| Crystal | Space group | System | Functional | Remark | Result | experiment |
|---|---|---|---|---|---|---|
| Y2CoSn6 | Cmmm | compare: mixture | LDA | - | DFT-LDA atomic volume 22.65 Å³/atom; formation energy in the local density approximation -0.521 eV atom⁻¹ | - |
| Co8Ir | I4/mmm | As at infinite dilution | r²SCAN | - | solution energy of As 0.30 eV; arsenic solution energy E_sol at saturation 1.14 eV; change in crystal volume on incorporating a single arsenic impurity -2.5 Å³ | - |
| MnAs3 | Im-3 | - | r²SCAN | - | minimum site-exchange energy of two unlike atoms 1.80 eV | - |
| LaAg3S3 | R-3 | - | r²SCAN | - | mass density 5.78 g cm⁻³; energy above the convex hull of competing phases 37 meV/atom; energy of cohesion 4.02 eV atom⁻¹ | - |
| LiRhCu2 | Cmmm | - | r²SCAN | - | net spin moment 0.00 μB/atom | - |
| NbRhP | Pnma | interstitial Be | r²SCAN | - | binding energy E_b of one inserted Be atom -2.44 eV; volume change on inserting one Be atom 10.6 Å³; net spin moment change of the simulation cell after inserting one beryllium atom 0.00 μ_B | - |
| cadmium germanium nitride (CdGeN2) | Pna21 | - | r²SCAN, with the LDA for the positron | - | positron bulk lifetime τ_b 161 ps | - |
| CdIn2SnAs4 | I-4 | - | r²SCAN+rVV10 | - | V/N 28.1 Å³/atom | - |
| manganese metasilicate (MnSiO3) | C2/c | - | r²SCAN | - | area-weighted mean surface energy from the Wulff construction 0.945 J/m2; area fraction of the dominant facet family in the Wulff shape 49 %; flatness of the equilibrium crystal shape 1.21; elongation of the crystal's equilibrium form 1.25; Wulff crystal sphericity 0.88; ΔE_f (5 nm particle) -2.507 eV atom⁻¹ | - |
| GdCo2Ge2 | I4/mmm | - | r²SCAN | - | maximum local magnetic moment 7.13 μ_B; μ_0M_s 0.00 T; absolute spin polarisation at the Fermi level 0.00 %; ferromagnetic stabilization energy relative to the lowest competing magnetic order -26 meV per magnetic atom | - |
| Rb2HgSe2 | Pbam | atoms: as cut | G0W0@r²SCAN | - | quasi-particle gap from single-shot GW 3.60 eV | - |
| LiSr2Ge2 | P4/mbm | - | r²SCAN | - | shear modulus G 20 GPa; Young modulus 50 GPa | - |
| TeSe2 | P-3m1 | spin-restricted | r²SCAN+D4 | - | bulk modulus K 29 GPa | - |
| barium cadmium tantalate (Ba3CdTa2O9) | P-3m1 | - | HSE | - | calculated energy band gap 5.16 eV | - |
| Mo2Te3Se | P3m1 | - | G0W0 with the Wannier-Mott model (from r²SCAN) | with the binding by the Wannier-Mott model | lowest direct exciton energy (G0W0+BSE) 1.00 eV | - |
| Zr4O5N2 | Cm | - | HSE | - | calculated smallest direct band-gap energy E_g,dir 3.46 eV; calculated energy gap including spin-orbit interaction 3.46 eV | - |
| Sc5Si3 | P63/mcm | N in an interstitial position (N_i) | r²SCAN | - | binding energy E_b of one inserted N atom 3.74 eV; volume change on inserting one N atom -2.4 Å³; net spin moment change of the simulation cell after inserting one nitrogen atom 0.00 μ_B | - |
| Tl8MgSn7P8S32 | P1 | - | HSEsol | - | V/N 24.4 Å³/atom | - |
| VFe3Ni12 | P4/mmm | - | r²SCAN | - | shear modulus G 108 GPa; Young modulus 279 GPa | - |
| Fe2BeSi | I4/mmm | (100) face | r²SCAN | - | meta-GGA (r2SCAN) adsorption energy for *O -1.338 eV | - |
| Ag4Ta7(AsF6)F42 | P1 | (102) face | r²SCAN+D4 | - | surface energy γ 0.17 J/m2 | - |
| LiCaAs | Pnma | - | HSE | - | calculated energy band gap 1.84 eV | - |
| Sc5Se2 | C2/c | - | r²SCAN+rVV10 | - | V/N 21.8 Å³/atom | - |
| Sr8BiAl11O24Se2 | P-4 | - | HSE | - | net spin moment 0.00 μB/atom | - |
| Sc5SbS4 | Immm | - | r²SCAN+rVV10 | - | ΔH_f -1.88 eV atom⁻¹ | - |
| Ba2Fe2Ge2N | C2/m | neutral vacant N site (VN), at the N-rich extreme | r²SCAN | - | defect formation enthalpy ΔH_f 2.28 eV | - |
| SrGd2O4 | Pnma | Br in an interstitial position (Br_i) | r²SCAN | with one O atom pushed out of its site, with the framework broken | binding energy E_b of one inserted Br atom -3.21 eV | - |
| zinc-blende ZnS | F-43m | - | the study of doping limits (r²SCAN, against HSE06's band edges) | - | E_F − E_V at the p-type doping limit -0.36 eV; E_C − E_F at the n-type doping limit 0.12 eV | - |
| vanadium (V) | Pm-3n | (211) face | r²SCAN+rVV10 | - | work function Φ 4.19 eV | V (Im-3m): work function 4.12 eV (thermionic) |
| TlBiP2S6 | P21 | - | r²SCAN+rVV10 | - | net spin moment 0.00 μB/atom | - |
| Hf3InN | Cmcm | - | r²SCAN | - | bulk modulus K 149 GPa | - |
| BaLaGaO4 | P212121 | - | r²SCAN | - | ΔH_f -2.99 eV atom⁻¹ | - |